Simulation summary

[r2SCAN meta-GGA] Pt5InP (P4/mmm), dilute Si solute (remark: it replaces P; with a chemical potential of -1.84 eV for the replaced atom): ΔH_sol (elemental solute reference) = -2.71 eV
[r2SCAN+rVV10 with HSE06 band edges] Bi(HSeO3)(SeO3) (Cc), Cl on O's site, site 4a at 0.24 0.23 0.13: (+/0) defect level above the top of the valence band = 2.33 eV, (+/0) defect level below the bottom of the conduction band = 2.55 eV, (0/-) defect level above the top of the valence band = 2.50 eV, (0/-) defect level below the bottom of the conduction band = 2.38 eV
[r2SCAN meta-GGA] Cu3PSe4 (Pmn21), (100) surface, ending in CuPSe2 over Cu2Se2, from the bulk band edges: ionization energy = 5.48 eV
[r2SCAN meta-GGA] Mg₃RhPd₂(110) slab (P4/mmm, No. 123), Mg₃RhPd₂-terminated, with Mg₃RhPd₂ beneath: surface formation energy = 1.44 J m⁻²
[r2SCAN with HSE06 band edges] tritin tetroxide (P4₂/mbc, No. 135), O vacancy (V_O), site 8g at 0.33 0.83 0.25: no-phonon line energy for electron trapping by the defect in charge state +1 = 1.69 eV, Franck-Condon shift dFC for capture of an electron by a center of charge +1 = 0.79 eV, average vibrational quantum for electron capture by a centre of charge +1 = 35 meV, lower bound on the Huang–Rhys factor S for electron capture in charge state +1 = 23.0, classical barrier height Eb for radiationless electron capture at defect charge +1 = 0.25 eV, PL peak position for radiative electron capture by the +1 charge state = 0.89 eV
[r2SCAN meta-GGA] BaCaAu₂In₂(101̄0) slab (P3̄m1, No. 164), BaCa-terminated, with AuIn beneath: E_vac − EF = 2.40 eV
[r2SCAN meta-GGA] Li₂TaNbO₆(101̄0) slab (R3, No. 146), terminated by 2 O, with Li₂TaNbO₂ beneath: surface energy averaged over both terminations = 1.29 J m⁻², energy of occupied surface states above the valence band maximum = 0.34 eV, average of the principal surface stresses (mean of both faces, tension positive) = -0.2 N/m
[r2SCAN+rVV10] NbS4 (C2/c), (11-1) surface, ending in 3 S over S, from the bulk band edges: ionization energy = 4.85 eV
[r2SCAN+U] nickel ultraphosphate(100) slab (P2₁/c, No. 14), O-terminated, with P beneath: magnetic moment within the atomic spheres of the uppermost Ni atoms = 1.73 μB
[r2SCAN+rVV10] Ba₂HfTe₂S₂(210) slab (I4/mmm, No. 139), Ba₂HfTe₂S₂-terminated, with Ba₂HfTe₂S₂ beneath: theoretical Eg(surface) = 0.45 eV
[r2SCAN meta-GGA] TbAuGe(0001) slab (P6₃mc, No. 186), Tb-terminated, with Ge beneath: E_vac − EF = 3.49 eV
[r2SCAN meta-GGA] hexagonal lanthanum oxide (P3̄m1, No. 164), La vacancy neighboring the H interstitial (V_La–Hᵢ): (2-/4-) defect level above the top of the valence band = 3.36 eV
[r2SCAN meta-GGA] MoMn2B4 (Immm), (011) surface, ending in Mo over Mn: E_vac − EF = 4.04 eV
[r2SCAN+rVV10 with HSE06 band edges] BaMg₂P₂ (P3̄m1, No. 164), Ho at the Ba position (Ho_Ba) (remark: 4f levels left out): (+/0) defect level above the top of the valence band = 1.76 eV, (+/0) defect level below the bottom of the conduction band = 0.03 eV
[HSE06 hybrid DFT] carbon (Fd3̄m, No. 227), substitutional S atom neighboring a monovacancy (S_C–V_C) (remark: at or just beyond a band edge in HSE06): (+/0) defect level above the top of the valence band = 0.00 eV, (+/0) defect level below the bottom of the conduction band = 5.30 eV
[r2SCAN+U] MgTi₁₁O₂₀(010) slab (Cm, No. 8), terminated by 2 O, with Ti₂O₂, Ti₂O₂, 2 O and MgTiO₂ beneath, from the bulk band edges: ionization energy = 4.51 eV
[HSE06 hybrid DFT] aluminum nitride, S at the N position neighboring Si at the Al position (S_N–Si_Al): complex binding energy for S_N[+] + Si_Al[+] ⇌ (S_N-Si_Al)[2+] (positive if bound) = -0.68 eV, complex binding energy for S_N[0] + Si_Al[+] ⇌ (S_N-Si_Al)[+] (positive if bound) = 0.43 eV, complex binding energy for S_N[0] + Si_Al[+] + e⁻ ⇌ (S_N-Si_Al)[0] (positive if bound) = 1.72 eV
[HSE06 hybrid DFT] YScO3 (Ibca), Zr on Sc's site, site 8c at 0.46 0 0.25: (2-/3-) defect level above the top of the valence band = 5.56 eV, (2-/3-) defect level below the bottom of the conduction band = 0.08 eV
[r2SCAN meta-GGA] YZn₃(100) slab (Pnma, No. 62), terminated by a half-occupied layer of Zn, with Zn and Zn beneath: E_vac − EF = 4.16 eV
[r2SCAN with HSE06 band edges] In₆TeO₁₂ (R3̄, No. 148), C at the O position (C_O), site 18f at 0.03 0.18 0.88 (remark: further charges may be stable): (+/0) defect level above the top of the valence band = 2.86 eV, (+/0) defect level below the bottom of the conduction band = 0.01 eV
[r2SCAN+rVV10 with HSE06 band edges] zinc aluminum telluride (I4̄, No. 82), Te on the Zn site (Te_Zn): (2+/+) defect level above the top of the valence band = 0.19 eV, (2+/+) defect level below the bottom of the conduction band = 2.25 eV, (+/0) defect level above the top of the valence band = 0.66 eV, (+/0) defect level below the bottom of the conduction band = 1.79 eV, (0/-) defect level above the top of the valence band = 1.49 eV, (0/-) defect level below the bottom of the conduction band = 0.95 eV
[HSE06 hybrid DFT] PZT 20/80 (Cmm2, No. 35), Eu at the Pb position (Eu_Pb), site 4e at 0 0.2 -0.01: (+/0) defect level above the top of the valence band = 2.10 eV, (+/0) defect level below the bottom of the conduction band = 1.11 eV
[r2SCAN with HSE06 band edges] Ba₃As₂P₄O₁₆ (C2/c, No. 15), H interstitial (Hᵢ), in the growth that favours it most (remark: further charges may be stable): defect formation energy at mid-gap = 1.13 eV
[r2SCAN meta-GGA] bismuth dioxide(100) slab (C2/c, No. 15), terminated by a half-occupied layer of Bi, with O beneath: surface formation energy = 0.67 J m⁻²